Computed values

Within PBEsol on HSE06 geometries, the gallium–vacancy complex (Ga_As–V_As) in ZB GaAs (charge +2, spin 1/2, about Cs symmetry, nucleus: Ga with 1 Ga at 2.45 Å and 3 As at 2.47 to 2.50 Å, 2.45 Å from the atom with the most spin) (remark: probably depends on the cell's size) is found to have a local spin population from Voronoi analysis of 0.005 electrons.

Within DD-PBE0 on HSE06 geometries, iridium on the tin site in rutile SnO2 (charge +1, spin 1, about D2h symmetry, nucleus: Sn with 6 O at 2.06 to 2.12 Å, 3.73 Å from the atom with the most spin, mean of 4 alike) is found to have a local spin population from Voronoi analysis of -0.001 electrons.

Within DD-PBE0 on HSE06 geometries, the indium–tellurium complex (In_Si–Te_Si) in Si-I (charge 0, spin 1/2, about C3v symmetry, nucleus: Si with 4 Si at 2.35 to 2.36 Å, 5.75 Å from the atom with the most spin, mean of 3 alike) (remark: the cell is far too small for this state) is found to have a local spin population from Voronoi analysis of 0.004 electrons.

Within DD-PBE0 on HSE06 geometries, Mg on Hf's site next to Ta on Hf's site in HfZrO4 (space group Pc) (polar orthorhombic phase, Hf and Zr in alternate (001) planes, charge 0, spin 1/2, about C1 symmetry, nucleus: Ta with 7 O at 1.87 to 2.26 Å, part of the defect, 3.76 Å from the atom with the most spin) is found to have a local spin population from Voronoi analysis of 0.000 electrons.

Within DD-PBE0 on HSE06 geometries, the carbon–potassium complex (C_O–K_i) in alpha-quartz SiO2 (charge 0, spin 1/2, about C1 symmetry, nucleus: Si with 3 O at 1.61 to 1.65 Å and 1 C at 1.84 Å, part of the defect, 1.84 Å from the atom with the most spin) is found to have a local spin population from Voronoi analysis of 0.021 electrons.

As on Si's site next to vanadium (V, which isn't a vacancy) on Si's site in 4H-SiC (space group P63mc) (4H polytype, charge 0, spin 1, on the hexagonal site of Si and the quasi-cubic site of Si, about Cs symmetry, nucleus: Si with 4 C at 1.84 to 1.90 Å, 3.09 Å from the atom with the most spin, mean of 2 alike) was studied in r²SCAN on HSE06 geometries, where its local spin population from Voronoi analysis equals 0.011 electrons.

Within HSE06, the lutetium–tungsten complex (Lu_Hf–W_Hf) in monoclinic HfO2 (space group No. 14) (charge -1, spin 1, about C1 symmetry, nucleus: Hf with 7 O at 2.00 to 2.28 Å, 3.39 Å from the atom with the most spin) is found to have a local spin population from Voronoi analysis of 0.011 electrons and a d contribution to the site's PAW-sphere spin magnetisation of 0.010 electrons.

Within DD-PBE0 on HSE06 geometries, tungsten on the zirconium site in baddeleyite (ZrO2) (charge 0, spin 1, about C1 symmetry, nucleus: W with 7 O at 2.02 to 2.20 Å, part of the defect and with the most spin) is found to have a local spin population from Voronoi analysis of 1.491 electrons.

Ga on C's site in C (space group Fd-3m) (charge +1, spin 1, about C3v symmetry, nucleus: C with 4 C at 1.53 to 1.54 Å, 3.73 Å from the atom with the most spin, mean of 6 alike) was studied in r²SCAN on HSE06 geometries (remark: probably depends on the cell's size), where its local spin population from Voronoi analysis equals 0.012 electrons.

Within PBEsol on HSE06 geometries, ruthenium on the titanium site in antiferrodistortive SrTiO3 (charge 0, spin 1, about C1 symmetry, nucleus: Ti with 6 O at 1.87 to 2.04 Å, 3.92 Å from the atom with the most spin) (remark: some of the distortion may be the host's own) is found to have a local spin population from Voronoi analysis of 0.018 electrons.

Within r²SCAN on HSE06 geometries, a vacancy of Y next to interstitial H in cubic Y2O3 (space group Ia-3) (charge -1, spin 1/2, on the Y site with 6 O at a mean 2.28 Å, about C1 symmetry, nucleus: O with 4 Y at 2.28 to 2.35 Å, 2.81 Å from the atom with the most spin) (remark: this charge is never the stable one) is found to have a local spin population from Voronoi analysis of 0.089 electrons.

Within r²SCAN on HSE06 geometries, the nitrogen–vacancy pair (N_Ge–V_Ge) in diamond-cubic Ge (space group No. 227) (at the measured lattice, charge 0, spin 1/2, about Cs symmetry, nucleus: Ge with 4 Ge at 2.45 to 2.46 Å, 4.13 Å from the atom with the most spin) (remark: probably depends on the cell's size; sensitive to the k-mesh) is found to have a local spin population from Voronoi analysis of 0.035 electrons.

Within HSE06, the yttrium–hydrogen complex (Y_Zr–H_i) in ZrSiO4 (space group No. 141) (charge -1, spin 1/2, about C1 symmetry, nucleus: Y with 8 O at 2.22 to 2.50 Å, part of the defect, 3.74 Å from the atom with the most spin) (remark: this charge is never the stable one) is found to have a local spin population from Voronoi analysis of 0.000 electrons.

Within HSE06, Ta on Ga's site in zinc-blende GaP (space group F-43m) (charge 0, spin 1, about Td symmetry, nucleus: Ta with 4 P at 2.42 to 2.43 Å, part of the defect and with the most spin) is found to have a local spin population from Voronoi analysis of 1.383 electrons, a s-orbital spin population in the atom's PAW sphere of 0.230 electrons, a net p-electron spin within the atom's projector augmented-wave sphere of -0.001 electrons, a d contribution to the site's PAW-sphere spin magnetisation of 1.109 electrons and a f-orbital spin population in the atom's PAW sphere of -0.001 electrons.

Within DD-PBE0 on HSE06 geometries, the lanthanum–zirconium complex (La_Al–Zr_Al) in corundum (Al2O3) (charge 0, spin 1/2, about C3 symmetry, nucleus: La with 9 O at 2.15 to 2.95 Å, part of the defect, 3.04 Å from the atom with the most spin) is found to have a local spin population from Voronoi analysis of 0.079 electrons.

Carbon on the oxygen site in hexagonal La2O3 (charge 0, spin 1, on the O site with 6 La at a mean 2.73 Å, about C2h symmetry, nucleus: La with 6 O at 2.34 to 2.74 Å and 1 C at 2.80 Å, 2.8 Å from the atom with the most spin, mean of 2 alike) was studied in DD-PBE0 on HSE06 geometries, where its local spin population from Voronoi analysis equals 0.019 electrons.